[r2SCAN+rVV10] single-silanol-terminated (101) surface of α-cristobalite SiO2 with a hydroxyl density of 4.9 nm⁻², etch step (*O)2Si(OH)2 + HCOOH(g) → (*O)Si(OCHO)(OH)2 + *OH (HCOOH breaking the Si-O back bond; once the site has reacted with 1 H2O), 1.63 nm² surface cell (remark: not checked against measurements): adsorption energy before reaction (negative if bound) = -0.89 eV, reaction energy (from the separated reactants to the product) = -0.03 eV, reaction energy (from the separated reactants to the product, at the best site found) = -0.35 eV
[r2SCAN+rVV10] otherwise hydrogen-terminated Si(001) 2x1 surface, reaction BH3(g) → BH2* + H* (dissociative adsorption; BH2 goes to the Ge atom and H to the Si atom) at the two atoms of one dimer (bare Si and bare Ge), 2.36 nm² surface cell (remark: not checked against measurements): adsorption energy before reaction (negative if bound) = -2.01 eV
[RPBE//r2SCAN+rVV10] Si(111) with one H on each top Si atom, etch step (*Si)SiCl3 + Cl2(g) → *SiCl + SiCl4(g) (Cl2 breaking the last Si-Si back bond), 1.15 nm² surface cell (remark: not checked against measurements): adsorption energy before reaction (negative if bound) = 0.23 eV, reaction energy (from the separated reactants to the separated products) = -3.42 eV, reaction energy (from the separated reactants to the adsorbed products, before desorption) = -3.34 eV, desorption energy of the gaseous product = -0.08 eV
[RPBE//r2SCAN+rVV10] bare α-Al2O3(0001), reaction MoF6 → MoF5* + F* (dissociative adsorption), 1.37 nm² cell (remark: not checked against measurements; the path was followed in a higher electronic state; the surface has already gained unpaired spins): adsorption energy before reaction (negative if bound) = -0.69 eV
[r2SCAN+rVV10] 4H-polytype SiC, (000-1) surface with bilayer steps, remaining dangling bonds terminated by H, reaction SiCl2(g) → SiCl2* (addition to dangling bonds; the Si atom bridges the two sites) at an atom of a step's edge and a top atom bonded to it (bare Si and bare C), 2.62 nm² surface cell (remark: not checked against measurements; one of the step's bonds has already formed): adsorption energy before reaction (negative if bound) = -1.82 eV
[r2SCAN+rVV10] bare β-Si3N4(0001) slab, etch step *Si + *NH2 + HF(g) → *Si-F + NH3(g) (HF turning NH2 into NH3; once the site has reacted with 2 HF), 1.50 nm² surface cell (remark: not checked against measurements; the surface is metastable, as it has a lower form): adsorption energy before reaction (negative if bound) = -0.76 eV
[RPBE//r2SCAN+rVV10] bare Ru(0001), etch step NF3(g) → F (on 2 Ru) + 2 F (each on 3 Ru) + N (on 1 Ru) (NF3 breaking its N-F bond), 1.01 nm² cell (remark: not checked against measurements): adsorption energy before reaction (negative if bound) = 0.25 eV, reaction energy (from the separated reactants to the product) = -5.66 eV
[RPBE//r2SCAN+rVV10] TiN(111), with a full layer of NH in the places of the next N, reaction N-TiCl3* + NH3 → N-TiCl2(NH2)* + HCl (co-reactant's ligand exchange; following N-H* + TiCl4 → N-TiCl3* + HCl; the grafted Ti is bonded to one N and two NH of the surface), 0.93 nm² cell (remark: not checked against measurements): adsorption energy before reaction (negative if bound) = -0.27 eV, reaction energy (from the separated reactants to the separated products) = 0.81 eV, reaction energy (from the separated reactants to the separated products, at the best site found) = 0.91 eV, reaction energy (from the separated reactants to the adsorbed products, before desorption) = 1.00 eV, desorption energy of the gaseous product = -0.20 eV